MeOH adsorbed on a free monolayer of MoSe2, intact molecule, surface coverage 0.66 nm^-2 by rev-vdW-DF2//r2SCAN+rVV10 (remark: not checked against measurements) => energy of adsorption, negative when adsorption is favorable -0.21 eV
a-In–Ga–Zn–O with cation ratio In:Ga:Zn = 2:1:1, O atom (neighbours Ga at 1.88 Å (which has 4 O), Ga at 2.01 Å (4 O), Zn at 2.07 Å (4 O), In at 2.24 Å (5 O); 2.52 Å from the defect) at an O vacancy (charge +2; the missing O was bonded to 2 Ga and 1 Zn; nearest metals Ga at 1.8 Å, Zn at 1.9 Å, Ga at 2.7 Å, Ga at 2.7 Å and Ga at 3.4 Å) by r2SCAN (remark: such values missed their lab check; a learned potential made the glass) => electric quadrupole coupling constant C_Q of the O-17 nucleus 3.30 MHz, EFG tensor asymmetry 0.59
N-decorated O vacancy near the SiO2/Si(001) interface in model 3, 0.3 Å deep in Si, measured from interface 1 by TASK (remark: one site in one model; shallow levels aren't counted; includes a wider rearrangement of the stack; its depth differs with its charge) => ground-state charge state in the p-type limit (E_F at the Si VBM) 1 e, stable defect charge at the n-type limit of the Si gap (E_F = E_CBM) -1 e
(0001)-oriented β-Si3N4 with 6.0 F per nm² and 6.0 NH per nm², C atom (in C6H18N3Zr; bonded to 3 H and N; one of 6 alike) of reacted Zr(NMe2)4 (split into C6H18FN3Zr (with F from the slab, with no bond to the surface) and C2H6N (on Si)), adsorption density 0.67 nm⁻² by HSE06 ΔSCF on r2SCAN+rVV10 geometries (remark: not checked against measurements; other products may be lower) => ΔE_B(C 1s) referenced to the mean of 8 C atoms bonded to 3 H and N in gas-phase TDMAZ 0.07 eV
NbSi2 (P6222), Pt in solid solution, rich limits from the elemental reference phases or the onset of spontaneous vacancy formation, neglecting secondary compound phases by optB86b-vdW on r2SCAN geometries (remark: the same calculation in r2SCAN missed its lab check; this route is in doubt) => activation energy for Nb-vacancy-mediated diffusion at equilibrium under Nb-rich conditions, referenced to the most stable site 9.74 eV, equilibrium E_a for Nb-vacancy-assisted diffusion from the ground-state site, Si-rich 6.42 eV
AlH3(N(CH3)3) adsorbed on Al-terminated Al3Ti(110) precovered with 3.6 CH3CH(CH3)O per nm², 1.4 nm² cell by rev-vdW-DF2 (remark: the layer rearranges into a higher form than its reference, and a lower one may exist) => net atoms-in-molecules (AIM) charge of the adsorbate -0.83 e, work-function difference between the surface with and without the adsorbate -0.43 eV, maximum harmonic vibrational wavenumber of the adsorbate 3070 1/cm
oxidation of the Ge–Ge bond in the germanium cluster model Ge(OH)F2–GeH3 by peracetic acid in aqueous solution, 3 addl. explicit H2O, 1 M etchant, alt. path (not lowest found), stepwise oxidation by ωB97M-V/SMD//B3LYP-D4 (remark: this method missed its lab check; probably too high, as this functional overestimates saddles with a long O-O bond; ωB97M-V's barriers for Ge and SiGe are far above those from measured etch rates) => ΔG‡ at 25 °C (maximum rise in G from the reactants or any prior minimum) 99.7 kJ mol⁻¹
monoclinic HfO2, La atom occupying a Hf lattice site (La(Hf)), charge +2, spin 3/2, about C1 symmetry, nucleus: O with 3 Hf at 2.09 to 2.24 Å and 1 O at 2.31 Å, 8.01 Å from the atom with the most spin by HSE06 (remark: a lower, rearranged state exists) => isotropic part of the ¹⁷O hyperfine tensor -18.0 MHz, electron–nuclear dipolar coupling constant T for ¹⁷O (A∥ = A_iso + 2T) -22.0 MHz, oxygen-17 quadrupole coupling constant (QCC) -6.73 MHz, asymmetry parameter of the electric-field-gradient (EFG) tensor 0.25, net spin within the atom's Voronoi cell 0.413 electrons, s-projected spin magnetization within the atom's PAW sphere 0.010 electrons
HfSiO4 (I41/amd), N-Si pair (N(O)–Si(Hf)), charge 0, Cs symmetry, atom: the defect's Si, with 5 O, 1 N and 1 Si as neighbours by r2SCAN (remark: may depend on the cell's size and k-points) => largest eigenvalue of the on-site force-constant matrix (all other atoms held fixed) 21.7 eV/Å², on-site force constant along the intermediate principal axis (all other atoms fixed) 21.0 eV/Å², self-force constant along the softest principal axis with the rest of the lattice frozen 11.6 eV/Å²
single Sc atom on free-standing ML 1H-WS2 with an in-plane S divacancy, both vacancies in the top face at adjacent sites by r2SCAN+rVV10 (remark: this method missed its lab check) => binding strength at the deepest site, measured from the isolated atom (positive if bound) 5.05 eV, relative energy of the permeation transition state (reference: isolated atom) 0.20 eV, adsorption energy at the most stable site relative to bulk Sc, negative if more stable than the bulk -0.85 eV, E_TS for penetration vs. bulk Sc 4.40 eV, energy at the most stable site relative to an adatom on the pristine sheet -3.18 eV, energy difference between the penetration transition state and an adatom on the pristine sheet, positive if the transition state is higher 2.07 eV
Ag(111) (clean surface), ordered monolayer of the sulfonic acid C18H38O3S (R-SO3H → RSO3* + ½ H2, R = octadecyl), packing density 3.97 molecules/nm², 2 per supercell by r2SCAN+rVV10 on rev-vdW-DF2 geometries (remark: this kind of calculation missed its lab check; such changes were mostly too negative) => work function change upon coating -0.99 eV
the reaction Ir(cod)(Cp)* → Ir(Cp)* + cod* on Ir(111) precovered with 7.4 O per nm², 1.61 nm² cell, cod: 1,5-cyclooctadiene by harmonic transition-state theory on optB88-vdW//rev-vdW-DF2 (remark: the same calculation in rev-vdW-DF2 missed its lab check on clean surfaces' barriers; any barrier to entering the layer is left out; DFT didn't follow the whole path; may be too fast, as any rise to the separated fragments isn't counted) => log10 of the unblocked reaction probability per gas-surface encounter at 300 °C (no blocking by the layer) -1.3
amorphous In-Ga oxide (In:Ga = 2:1), O atom (bonded to 3 In and 1 Ga; 3.64 Å from the defect) at interstitial H (charge -1; as a hydroxyl; nearest metals In at 2.8 Å, In at 2.9 Å, Ga at 2.9 Å, In at 3.0 Å and In at 3.1 Å) by HSE06 on r2SCAN geometries (remark: such values missed their lab check; a learned potential made the glass; metals trap two of the electrons, and in HSE06 such forms are almost never as stable as charge +1; includes a lasting rearrangement of the glass) => electric quadrupole coupling constant C_Q of the O-17 nucleus -0.93 MHz
zinc-blende GaP (F-43m), O on P's site next to a vacancy of Ga, charge -1, spin 1/2, about C1 symmetry, nucleus: P with 4 Ga at 2.36 to 2.41 Å, 3.97 Å from the atom with the most spin by HSE06 => net spin within the atom's Voronoi cell 0.040 electrons, s-projected spin magnetization within the atom's PAW sphere 0.002 electrons, local p-channel spin population (PAW-sphere projection) 0.024 electrons
reaction cyclo[C(CH3)(NCH3)N(CH3)SiH2]* → SiH2N(C(CH3)(NCH3))(CH3)* on Ni/Si-terminated NiSi(010) (axes b < a < c) by optB88-vdW//rev-vdW-DF2 (remark: the same calculation in rev-vdW-DF2 missed its lab check; a bond is so stretched that an adsorbate may be little more than its pieces; the barrier may be far too high, as the path may not begin at the reactant's lowest pose; the path may not begin at the reactant's pose) => reaction barrier measured from the adsorbed reactant 0.44 eV
3-atom copper nucleus on α-cristobalite SiO2(101) bearing 4.9 single (non-geminal) silanols per nm², lowest-lying isomer found, unreacted with the support by rev-vdW-DF2 (remark: the same calculation in r2SCAN+rVV10 missed its lab check; may include a change of the surface itself; the intact adatom is only metastable) => energy gain per atom on clustering of isolated adatoms (positive if clustering is favorable) 1.13 eV, reaction energy for cluster(N) → cluster(N−1) + isolated adatom, all adsorbed 1.07 eV
cubic GaAs, Se-vacancy pair (Se(As)–V(As)), N↑ − N↓ equivalent to 1 μB at q = +1 and 0 μB at q = 0 by DD-r2SCAN (remark: one charge is never the lowest (negative U)) => mass-weighted atomic displacement between the relaxed +1 and 0 charge states 10.93 amu^½ Å, maximum atomic displacement between charge states +1 and 0 0.89 Å
CH2C(O)CHCCCH/Rh(100) by rev-vdW-DF2 => net atoms-in-molecules (AIM) charge of the adsorbate -0.82 e, adsorption-induced work function shift Δφ for a surface area of 1.16 nm² per adsorbate -0.51 eV, maximum harmonic vibrational wavenumber of the adsorbate 3117 1/cm
fluorinated m-ZrO2(-111), F areal density 18.0 × 10¹⁴ cm⁻², reaction Zr(TMEDA)* + 4 F* → Zr vacancy + ZrF4(TMEDA)(g) (TMEDA = tetramethylethylenediamine) at a top Zr atom (originally bonded to 6 F; already out on the surface, 6.4 Å from its lattice site), reconstructed surface, 1.33 nm² cell by HSE06-D3(BJ)//r2SCAN+rVV10 (remark: not checked against measurements; the surface has many rebuilt forms, and lower ones may exist; the surface is metastable, as it has a lower form) => desorption energy (E_des) of the etch product 3.12 eV
cubic La2O3, Pd atom occupying a La lattice site (Pd(La)), Wyckoff 8a site, 6-fold coordinated by O, mean neighbour distance 2.45 Å by r2SCAN with HSE06 band edges (remark: a charge may not be stable; such peaks were too low in GaN) => PL band maximum ħω_max for radiative capture of a CBM electron in charge state 0 1.49 eV
amorphous indium gallium oxide with an atomic In:Ga ratio of 1:2, O atom (bonded to 2 In and 1 Ga; 3.76 Å from the defect) at interstitial H (charge +1; as a hydroxyl; nearest metals Ga at 2.4 Å, In at 2.6 Å, Ga at 3.1 Å, Ga at 3.2 Å and In at 3.2 Å) by LAK on r2SCAN geometries (remark: such values missed their lab check; a learned potential made the glass; includes a lasting rearrangement of the glass) => electric quadrupole coupling constant C_Q of the O-17 nucleus 5.72 MHz
amorphous gallium zinc oxide with an atomic Ga:Zn ratio of 1:1, O atom (bonded to 3 Ga at 1.83 to 1.93 Å), sample 7, generated by quenching, no defect introduced by r2SCAN (remark: such values missed their lab check; a learned potential made the glass) => electric quadrupole coupling constant C_Q of the O-17 nucleus 5.74 MHz, EFG tensor asymmetry 0.30
bare (0001)-oriented Ru, band of the Ru-C stretch of CH bonded to two C, Pt and Ru (mixed with the skeletal bend at CH bonded to two C, Pt and Ru; 2 modes per cell) at the reacting site after the step Pt(MeCp)Me3 → C9H15Pt* + H* (Pt(MeCp)Me3 dissociates at a C-H bond of the ring's methyl), supercell cross-section 1.0 nm² by rev-vdW-DF2 (remark: such values missed their lab check in r2SCAN+rVV10; the product may have lower forms) => harmonic vibrational frequency (intensity-weighted average) 329 1/cm
aqueous conversion of [B(C2H3O2)2(OH)(H2O)] (tetrahedral, singlet, ligand bound by 2 carboxyl O) to [B(C2H3O2)2(OH)] (trigonal planar, singlet, ligand bound by 2 carboxyl O), balanced by liquid water; ligand, in any protonation state: acetate by LC-ωPBE-D3(BJ)/SMD//B3LYP-D4 with no outer waters (remark: not checked against measurements) => ΔG° at 25 °C 10.3 kJ mol⁻¹
gaseous AsMe2(OiPr), name: isopropoxydimethylarsine by binary-encounter-Bethe (BEB) theory on Hartree-Fock orbitals with an ωB97M-V threshold (remark: this method missed its lab check) => peak value of the total electron ionisation cross-section Q_ion 18.8 Å²
V_N carrying 2 extra H atoms near the Al2SiO5/GaN(0001) heterointerface, in the GaN, 1.5 Å away from interface 1 with Al2SiO5, gallium face (0001) by HSE06 (remark: one site in one model; the defect moves or rebonds away from this site; includes a wider rearrangement of the stack; the passivant doesn't stay bonded at the defect; an unsure charge correction; not checked against measurements) => binding energy (positive if bound) relative to 2 separate atoms of interstitial H 5.1 Å into the GaN (Fermi level at the VBM of GaN) 0.59 eV
RhSi (Pnma), neutral Rh vacancy (V(Rh)) by r2SCAN (remark: not checked against measurements) => formation energy relative to bulk Rh 2.96 eV
CH3CHOH on CO-precovered Mo(110) (10.7 CO/nm²), cell cross-section 1.12 nm^2 by optB88-vdW//rev-vdW-DF2 (remark: the same calculation in rev-vdW-DF2 missed its lab check on clean surfaces; includes a transfer of charge that depends on the cell, and is probably overstated) => formation energy E_f with respect to gaseous CH4, H2O and H2 1.73 eV
TS3 structure on the aqueous-phase pathway for Hf–O scission of Hf(OH)3-OHf(OH)3 (a molecular model of HfO2) by the HF2⁻ anion, 3 further explicit waters, etchant at 1 mol/L, a path on which the metal first binds the new group; at this point: Hf-O breaks by B3LYP-D4/C-PCM => interatomic distance r(Hf-O) for the bond to the departing group 3.124 Å, imaginary frequency magnitude 91 1/cm
the reaction CH2CN* → CHCN* + H* on Al-terminated NiAl(100) by optB88-vdW//rev-vdW-DF2 (remark: not checked against measurements) => reaction energy relative to isolated adsorbed species, without coadsorbate interactions 0.25 eV
bare germanium (001) wafer surface, 2×1 reconstructed, reaction B(CH3)3(g) → B(CH3)2* + CH3* (dissociative adsorption; the two halves go to the two atoms of one dimer) at whichever two nearby dimer atoms give the lowest path (bare Ge and bare Ge), periodic surface cell, 2.56 nm² by transition-state theory on RPBE//r2SCAN+rVV10 (remark: r2SCAN+rVV10 missed its lab check on barriers) => log10 of the gas-surface reaction rate in s⁻¹ per free site at a reactant gas pressure of 1 Torr and 300 °C -9.5, log10 of the gas-surface reaction rate in s⁻¹ per free site at a reactant gas pressure of 1 Torr and 400 °C -8.1, log10 of the gas-surface reaction rate in s⁻¹ per free site at a reactant gas pressure of 1 Torr and 500 °C -6.9
a-In–Ga–Zn–O with cation ratio In:Ga:Zn = 1:3:2, Ga atom (neighbours O at 1.86, 1.87 and 1.89 Å; H at 1.60 Å; nearest metal Zn at 2.92 Å; 1.6 Å from the defect) at an O vacancy holding one H (charge -1; as H on metal; the missing O was bonded to 2 Ga and 2 Zn; nearest metals Ga at 1.8 Å, Zn at 2.2 Å, Ga at 2.4 Å, Zn at 3.3 Å and Ga at 3.6 Å) by r2SCAN (remark: not checked against measurements; a learned potential made the glass; metals trap two of the electrons, and in HSE06 such forms are almost never as stable as charge +1; without the cell's charged background, about 0.2 eV higher per unit of positive charge; with the core hole its sign may differ) => initial-state contribution to the Ga 1s binding energy shift from the average over Ga atoms in the defect-free film 0.34 eV, initial-state ΔBE(Ga 1s) vs. the same atom without the defect 0.11 eV